DFT results

CdZnGeO4 (Pmc21), at 4 GPa / WC / V/N 10.5 A^3/atom